Simulation summary

Q: What does TASK give for FrRbNaSb [P-3m1]?
A: The CBM effective mass is 0.25 m_0.